First-principles data

Q: What does r²SCAN give for hexagonal Cu6 Ge1 Mo1 S8 (space group P6₃mc)?
A: The Ge-site V_zz is -0.25 ×10²¹ V/m², the Ge quadrupolar asymmetry parameter η_Q is 0.00, the magnitude of e²qQ/h at the Ge site is 1.20 MHz, the maximum germanium nuclear quadrupole resonance (NQR) frequency is 0.200 MHz, the Mo-site V_zz is 0.88 ×10²¹ V/m² and the Mo quadrupolar asymmetry parameter η_Q is 0.00.

Q: What does r²SCAN give for tetragonal Au4 Sb1 (space group I4/m)?
A: The Sb-site V_zz is -0.31 ×10²¹ V/m², the Sb quadrupolar asymmetry parameter η_Q is 0.00, the magnitude of e²qQ/h at the Sb site is 4.07 MHz and the maximum antimony nuclear quadrupole resonance (NQR) frequency is 1.22 MHz.

Q: What does r2SCAN+rVV10 give for monoclinic Br5 Pu1 Sn1 (space group P2₁/m)?
A: The Sn-site V_zz is -4.05 ×10²¹ V/m² and the Sn quadrupolar asymmetry parameter η_Q is 0.89.

Task: estimate the r2SCAN+rVV10 result for rhombohedral Ba3 Ce1 S6 Zr1 (space group R3̄c).
Answer: Ba-site V_zz 4.64 ×10²¹ V/m², Ba quadrupolar asymmetry parameter η_Q 0.82, magnitude of e²qQ/h at the Ba site 26.5 MHz, maximum barium nuclear quadrupole resonance (NQR) frequency 14.6 MHz, Zr-site V_zz -7.28 ×10²¹ V/m² and Zr quadrupolar asymmetry parameter η_Q 0.00

Task: estimate the r²SCAN result for hexagonal Mn1 Ru3 Y2 (space group P6₃/mmc).
Answer: Y-site V_zz 0.47 ×10²¹ V/m², Y quadrupolar asymmetry parameter η_Q 0.00, Mn-site V_zz -4.96 ×10²¹ V/m², Mn quadrupolar asymmetry parameter η_Q 0.00, magnitude of e²qQ/h at the Mn site 39.6 MHz and maximum manganese nuclear quadrupole resonance (NQR) frequency 11.9 MHz

Task: estimate the r²SCAN result for tetragonal Ge2 Ir1 K1 Pt1 (space group I4̄m2).
Answer: K-site V_zz -1.11 ×10²¹ V/m², K quadrupolar asymmetry parameter η_Q 0.00, magnitude of e²qQ/h at the K site 1.62 MHz, maximum potassium nuclear quadrupole resonance (NQR) frequency 0.808 MHz, Ge-site V_zz 5.29 ×10²¹ V/m² and Ge quadrupolar asymmetry parameter η_Q 0.58

Task: estimate the r2SCAN+U result for Fr2KPuBr6 (space group Fm-3m).
Answer: Br-site V_zz 6.40 ×10²¹ V/m², Br quadrupolar asymmetry parameter η_Q 0.04, magnitude of e²qQ/h at the Br site 47.8 MHz and maximum bromine nuclear quadrupole resonance (NQR) frequency 23.9 MHz

Task: estimate the r²SCAN result for orthorhombic P1 Sc3 (space group Pnma).
Answer: P-site V_zz -2.18 ×10²¹ V/m² and P quadrupolar asymmetry parameter η_Q 0.02

Q: What does r²SCAN give for tetragonal Ca1 Zn4 (space group I4/mmm)?
A: The Ca-site V_zz is -0.94 ×10²¹ V/m², the Ca quadrupolar asymmetry parameter η_Q is 0.00, the magnitude of e²qQ/h at the Ca site is 0.923 MHz, the maximum calcium nuclear quadrupole resonance (NQR) frequency is 0.198 MHz, the Zn-site V_zz is 3.15 ×10²¹ V/m² and the Zn quadrupolar asymmetry parameter η_Q is 0.43.

Q: What does r²SCAN give for cubic Au1 Nb3 Zn1 (space group P2₁3)?
A: The Nb-site V_zz is -5.47 ×10²¹ V/m², the Nb quadrupolar asymmetry parameter η_Q is 0.84, the magnitude of e²qQ/h at the Nb site is 42.4 MHz, the maximum niobium nuclear quadrupole resonance (NQR) frequency is 6.64 MHz, the Zn-site V_zz is -1.86 ×10²¹ V/m² and the Zn quadrupolar asymmetry parameter η_Q is 0.00.

Q: What does r²SCAN give for Y2Zr3Ge4 (space group P21/c)?
A: The Y-site V_zz is -2.41 ×10²¹ V/m² and the Y quadrupolar asymmetry parameter η_Q is 0.91.

Task: estimate the r²SCAN result for orthorhombic Al9 Sc11 Zn4 (space group Cmmm).
Answer: Zn-site V_zz 1.39 ×10²¹ V/m², Zn quadrupolar asymmetry parameter η_Q 0.26, magnitude of e²qQ/h at the Zn site 4.10 MHz and maximum zinc nuclear quadrupole resonance (NQR) frequency 1.21 MHz

Task: estimate the r²SCAN result for orthorhombic Mg1 Pt2 Sr2 (space group Immm).
Answer: Sr-site V_zz -5.69 ×10²¹ V/m², Sr quadrupolar asymmetry parameter η_Q 0.92, magnitude of e²qQ/h at the Sr site 42.0 MHz, maximum strontium nuclear quadrupole resonance (NQR) frequency 6.49 MHz, Mg-site V_zz 2.79 ×10²¹ V/m² and Mg quadrupolar asymmetry parameter η_Q 0.81

Task: estimate the r²SCAN result for tetragonal La1 Pd1 Rh1 Sn2 (space group P4/nmm).
Answer: Pd-site V_zz -1.48 ×10²¹ V/m², Pd quadrupolar asymmetry parameter η_Q 0.00, magnitude of e²qQ/h at the Pd site 23.6 MHz and maximum palladium nuclear quadrupole resonance (NQR) frequency 7.07 MHz

Q: What does r²SCAN give for tetragonal Ca4 Ga1 P1 (space group P4/mmm)?
A: The Ca-site V_zz is -1.50 ×10²¹ V/m², the Ca quadrupolar asymmetry parameter η_Q is 0.41, the magnitude of e²qQ/h at the Ca site is 1.48 MHz, the maximum calcium nuclear quadrupole resonance (NQR) frequency is 0.312 MHz, the Ga-site V_zz is 3.79 ×10²¹ V/m² and the Ga quadrupolar asymmetry parameter η_Q is 0.00.

Task: estimate the r²SCAN result for tetragonal Fe1 Rh2 (space group I4₁/amd).
Answer: Fe-site V_zz 0.34 ×10²¹ V/m² and Fe quadrupolar asymmetry parameter η_Q 0.53